Computed values

formula	system	theory	remark	result
amorphous indium gallium zinc oxide with an atomic ratio of In:Ga:Zn = 10:1:1	In atom (neighbours O at 2.10, 2.16, 2.17 and 2.36 Å; H at 1.85 Å; nearest metal Zn at 2.96 Å; 1.85 Å from the defect) at an O vacancy holding one H (charge -1; as H on metal; the missing O was bonded to 3 In and 1 Zn; nearest metals In at 1.7 Å, In at 2.0 Å, In at 2.3 Å, In at 3.5 Å and In at 3.9 Å)	LAK ΔSCF on r²SCAN geometries	not checked against measurements; a learned potential made the glass; it may ionize in a larger cell; metals trap two of the electrons, and in HSE06 such forms are almost never as stable as charge +1; without the cell's charged background, about 0.2 eV higher per unit of positive charge	ΔE_B(In 3d) with respect to the pristine-film In average 0.19 eV
amorphous InGaZnO4 quenched at 270 K/ps	In atom (neighbours O at 2.16, 2.17, 2.19 and 2.28 Å; H at 1.76 Å; nearest metal Zn at 3.07 Å; 1.76 Å from the defect) at interstitial H (charge -1; as H on metal; nearest metals In at 1.8 Å, Zn at 2.1 Å, In at 2.8 Å, Ga at 3.1 Å and Zn at 3.3 Å)	r²SCAN ΔSCF	not checked against measurements; a learned potential made the glass; usually not the lowest form at this charge; includes a lasting rearrangement of the glass; without the cell's charged background, about 0.2 eV higher per unit of positive charge	ΔE_B(In 3d) with respect to the pristine-film In average 0.03 eV
amorphous In-Zn oxide (In:Zn = 1:2)	In atom (with a share of the trapped electrons; neighbours O at 2.12, 2.13, 2.25, 2.40 and 2.57 Å; nearest metal Zn at 2.68 Å; 3.93 Å from the defect) at interstitial H (charge -1; as a hydroxyl; nearest metals Zn at 2.4 Å, In at 2.4 Å, In at 2.8 Å, Zn at 3.0 Å and In at 3.0 Å)	LAK ΔSCF on r²SCAN geometries	not checked against measurements; a learned potential made the glass; it may ionize in a larger cell; metals trap two of the electrons, and in HSE06 such forms are almost never as stable as charge +1; without the cell's charged background, about 0.2 eV higher per unit of positive charge	ΔE_B(In 3d) with respect to the pristine-film In average -0.20 eV
amorphous In2O3 (a-In2O3)	In atom (neighbours O at 2.08, 2.17, 2.24, 2.30 and 2.62 Å; H at 1.81 Å; nearest metal In at 3.21 Å; 1.81 Å from the defect) at an O vacancy holding one H (charge +1; as H on metal; the missing O was bonded to 4 In; nearest metals In at 2.0 Å, In at 2.5 Å, In at 2.6 Å, In at 3.0 Å and In at 3.7 Å)	r²SCAN ΔSCF	not checked against measurements; a learned potential made the glass; without the cell's charged background, about 0.2 eV higher per unit of positive charge	ΔE_B(In 3d) with respect to the pristine-film In average 0.40 eV
amorphous InGaZnO4 with an amorphous Al2O3 overlayer	In atom (bonded to 3 O at 2.06 to 2.19 Å and 1 N at 2.16 Å; bonded to the added N; 1.0 Å into the amorphous Al2O3 from the interface) at an O vacancy with added N (charge -1; 2.6 Å into the amorphous Al2O3 from the interface) in a stack	HSE06 ΔSCF	atoms' shifts narrowly missed their lab check; one small model of the interface; includes a wider rearrangement of the stack; the band offset between the layers probably has the wrong sign	core-level shift (CLS) of In 3d from its mean binding energy inside the pristine (defect-free) amorphous InGaZnO4 0.33 eV
Al2O3/In-terminated InAs(001)	In atom (bonded to 2 O at 2.05 to 2.10 Å and 2 As at 2.61 to 2.62 Å; 0.7 Å into the InAs from the interface) in a stack	r²SCAN ΔSCF on HSE06 geometries	atoms' shifts narrowly missed their lab check; one small model of the interface	In 3d core-level shift with respect to the mean binding energy in the InAs interior 0.10 eV
amorphous In-Zn mixed oxide with a molar In-to-Zn ratio of 1:1	In atom (neighbours O at 2.00, 2.13, 2.25 and 2.32 Å; H at 1.80 and 2.36 Å; nearest metal Zn at 2.96 Å; 1.8 Å from the defect) at an O vacancy holding two H (charge 0; as two H on metals; the missing O was bonded to 4 In; nearest metals In at 2.1 Å, In at 2.2 Å, In at 2.2 Å, In at 2.3 Å and Zn at 3.5 Å)	r²SCAN ΔSCF	not checked against measurements; a learned potential made the glass	ΔE_B(In 3d) with respect to the pristine-film In average 0.01 eV
amorphous indium gallium zinc oxide with an atomic ratio of In:Ga:Zn = 2:1:2	In atom (neighbours O at 2.03, 2.05, 2.12, 2.23 and 2.43 Å; nearest metal Zn at 3.15 Å; 2.76 Å from the defect) at interstitial H (charge +1; as a hydroxyl; nearest metals Zn at 2.4 Å, Zn at 2.5 Å, In at 2.8 Å, Ga at 3.0 Å and In at 3.1 Å)	LAK ΔSCF on r²SCAN geometries	not checked against measurements; a learned potential made the glass; without the cell's charged background, about 0.2 eV higher per unit of positive charge	ΔE_B(In 3d) with respect to the pristine-film In average 0.45 eV
In0.5Al0.5As/In0.5Ga0.5As(001) with the In0.5Al0.5As coherently strained to the substrate	In atom (bonded to 4 As at 2.62 Å; 2.2 Å into the In0.5Ga0.5As from the interface) in a stack	r²SCAN ΔSCF on HSE06 geometries	atoms' shifts narrowly missed their lab check; one small model of the interface; the alloy is an ordered stand-in	In 3d core-level shift with respect to the mean binding energy in the In0.5Ga0.5As interior 0.03 eV
amorphous InGaZn4O7 with an amorphous HfO2 overlayer	In atom (bonded to 5 O at 2.06 to 2.28 Å; 1.6 Å into the amorphous InGaZn4O7 from the interface) in a stack	HSE06 ΔSCF	atoms' shifts narrowly missed their lab check; one small model of the interface	In 3d binding energy shift relative to the average inside the amorphous InGaZn4O7 -0.28 eV
amorphous indium gallium zinc oxide with an atomic ratio of In:Ga:Zn = 1:3:2	In atom (neighbours O at 2.03, 2.08, 2.10, 2.19 and 2.40 Å; nearest metal Ga at 2.93 Å), quenched structure 1, no defects	LAK ΔSCF on r²SCAN geometries	not checked against measurements; a learned potential made the glass	ΔE_B(In 3d) with respect to the pristine-film In average -0.11 eV
Al2O3/In0.5Ga0.5As(110) interface	In atom (bonded to 4 As at 2.61 to 2.62 Å; 7.1 Å into the In0.5Ga0.5As from the interface) in a stack	r²SCAN ΔSCF on HSE06 geometries	atoms' shifts narrowly missed their lab check; one small model of the interface; the alloy is an ordered stand-in	In 3d core-level shift with respect to the mean binding energy in the In0.5Ga0.5As interior 0.03 eV
amorphous In-Ga-Zn oxide (In:Ga:Zn = 2:2:1)	In atom (neighbours O at 2.02, 2.07, 2.09, 2.23 and 2.37 Å; nearest metal Ga at 3.28 Å; 2.66 Å from the defect) at interstitial H (charge +1; as a hydroxyl; nearest metals Ga at 2.4 Å, In at 2.6 Å, In at 2.7 Å, In at 3.0 Å and Ga at 3.3 Å)	LAK ΔSCF on r²SCAN geometries	not checked against measurements; a learned potential made the glass; includes a lasting rearrangement of the glass; without the cell's charged background, about 0.2 eV higher per unit of positive charge	ΔE_B(In 3d) with respect to the pristine-film In average 0.38 eV
amorphous In-Ga-Zn oxide (In:Ga:Zn = 3:1:2)	In atom (neighbours O at 2.07, 2.08, 2.13, 2.20, 2.30 and 2.57 Å; nearest metal Ga at 3.34 Å; 2.49 Å from the defect) at interstitial H (charge +1; as a hydroxyl; nearest metals Zn at 2.4 Å, In at 2.5 Å, In at 2.7 Å, Ga at 3.0 Å and In at 3.0 Å)	HSE06 ΔSCF on r²SCAN geometries	not checked against measurements; a learned potential made the glass; without the cell's charged background, about 0.2 eV higher per unit of positive charge	ΔE_B(In 3d) with respect to the pristine-film In average -0.02 eV
amorphous In-Ga mixed oxide with a molar In-to-Ga ratio of 2:1	In atom (with a share of the trapped electrons; neighbours O at 2.08, 2.10 and 2.12 Å; nearest metal In at 2.90 Å; 3.64 Å from the defect) at interstitial H (charge -1; as a hydroxyl; nearest metals Ga at 2.3 Å, In at 2.6 Å, Ga at 2.7 Å, In at 3.0 Å and Ga at 3.5 Å)	r²SCAN ΔSCF	not checked against measurements; a learned potential made the glass; it may ionize in a larger cell; metals trap two of the electrons, and in HSE06 such forms are almost never as stable as charge +1; includes a lasting rearrangement of the glass; without the cell's charged background, about 0.2 eV higher per unit of positive charge	ΔE_B(In 3d) with respect to the pristine-film In average -0.97 eV
amorphous In-Ga-Zn oxide (In:Ga:Zn = 5:1:3)	In atom (with a share of the trapped electrons; neighbours O at 2.06, 2.17, 2.30 and 2.39 Å; nearest metal In at 2.92 Å; 1.68 Å from the defect) at an O vacancy (charge 0; the missing O was bonded to 3 In and 1 Zn; nearest metals In at 1.7 Å, In at 1.8 Å, In at 2.7 Å, Zn at 2.7 Å and In at 3.6 Å)	HSE06 ΔSCF on r²SCAN geometries	not checked against measurements; a learned potential made the glass	ΔE_B(In 3d) with respect to the pristine-film In average 0.01 eV